Computed values

AcMnAsO (P4/nmm) by r2SCAN → V/N 20.7 Å3/atom
Ca₄Ru₂P (#5) by r2SCAN → V/N 25.9 Å3/atom